Simulation summary

Na₂HPO₃ (space group P2₁/c), hole-type charge carriers | HSE06 + SOC (remark: The holes are so heavy that they may hop rather than move in bands, which the calculation assumes) | Seebeck coefficient S at T = 300 K and doping concentration 1e+18 cm⁻³: 728 μV K⁻¹ | Seebeck coefficient S at T = 300 K and doping concentration 1e+19 cm⁻³: 530 μV K⁻¹ | Seebeck coefficient S at T = 300 K and doping concentration 1e+20 cm⁻³: 335 μV K⁻¹ | Seebeck coefficient S at T = 300 K and doping concentration 1e+21 cm⁻³: 158 μV K⁻¹
Ca₂NiTe₄O₁₀Cl₂ (space group P1̄), at 300 K | r2SCAN+U | median group speed of heat-carrying modes in the direction of poorest heat conduction: 1.3 km s⁻¹ | τ_median of heat carriers along the axis of smallest κ: 5.0 ps
Cd5(BO3)3F (space group Cm), electrons | r2SCAN + SOC | (S²σ/τ)_max at T = 300 K: 2.6 ×10¹⁰ W/(m K² s) | (S²σ/τ)_max at T = 600 K: 7.2 ×10¹⁰ W/(m K² s) | (S²σ/τ)_max at T = 900 K: 13 ×10¹⁰ W/(m K² s)
BiAl₂S₄ (space group P4/nnc) | HSE | electronic part of the relative permittivity (εel): 5.63 | refractive index: 2.37 | n_max − n_min: 0.116 | normal-incidence reflectance below the band gap: 0.166 | electronic polarizability volume: 25.1 Å³ per formula unit
Pb₂PdBr₆ (space group P2₁/c), at 300 K | r2SCAN+rVV10 | median MFP of heat-carrying phonons: 12 nm | median group speed of heat-conducting phonon modes: 1.3 km s⁻¹ | median τ of heat-carrying phonons: 8.4 ps
SrLa₂Se₄ (space group I4̄2d), at 600 K | r2SCAN+rVV10 | lattice heat conductivity: 0.99 W/m·K | isotopically pure κph: 1.0 W/m·K | phonon thermal conductivity κph in grains of size 100 nm: 0.90 W/m·K | lattice thermal diffusivity: 0.65 mm²/s | isochoric heat capacity Cv: 1.52 MJ/(m³ K) | heat-capacity-weighted anharmonic phonon linewidth as a percentage of frequency: 3.0
Cu2As (space group P4/nmm) | r²SCAN | 1D u_rms(Cu) at 298 K: 0.117 Å | 1D u_rms(As) at 298 K: 0.095 Å
Pd3Se2 (space group R32) | r²SCAN | average second-order on-site IFC of Pd atoms: 123 N/m | average second-order on-site IFC of Se atoms: 125 N/m
rhombohedral alite (Ca₃SiO₅) | r²SCAN | frequency of the most intense IR-active phonon: 939 1/cm | band strength A of the most intense IR absorption: 789 km/mol | combined IR intensity of all vibrational modes: 5907 km/mol | maximum polar LO phonon wavenumber: 996 1/cm
InSe₃ (space group P1) | r2SCAN and r2SCAN+rVV10 (remark: signs depend on the cell's orientation) | Pockels coefficient r53: 1.01 pm/V | Pockels coefficient r41: 0.86 pm/V | Pockels coefficient r31: 0.75 pm/V | Pockels coefficient r61: -0.72 pm/V | Pockels coefficient r12: 0.38 pm/V | Pockels coefficient r52: 0.26 pm/V
NiTeO₄ (space group P2₁/c), at 600 K | r2SCAN+U | cubic force at classical thermal amplitudes (% of harmonic): 18 | four-phonon scattering as a percentage of all scattering of heat-carrying phonons: 8 | 100 × κC/(κP + κC): 4
Y₂GeTe₄ (space group C2/m), at 300 K | r2SCAN+rVV10 | cubic force at classical thermal amplitudes (% of harmonic): 22 | four-phonon scattering as a percentage of all scattering of heat-carrying phonons: 15 | 100 × κC/(κP + κC): 21
monazite-type CaSO₄ (space group P2₁/c) | r²SCAN | maximum polar LO phonon wavenumber: 1254 1/cm
CaAgAlF6 (space group P-31c), electrons | r2SCAN + SOC | Seebeck coefficient S at T = 900 K and doping concentration 1e+18 cm⁻³: -574 μV K⁻¹ | Seebeck coefficient S at T = 900 K and doping concentration 1e+19 cm⁻³: -377 μV K⁻¹ | Seebeck coefficient S at T = 900 K and doping concentration 1e+20 cm⁻³: -191 μV K⁻¹
FeV₂O₆ (space group C2/c) | r2SCAN+U | E_hull: 15 meV per atom | mass per unit volume: 3.43 g cm⁻³
Mg₁₄CoVO₁₆ (space group Pmmm) | r2SCAN+U | 1D u_rms(Mg) at 0 K: 0.047 Å | 1D u_rms(Co) at 0 K: 0.038 Å | 1D u_rms(V) at 0 K: 0.036 Å | 1D u_rms(O) at 0 K: 0.051 Å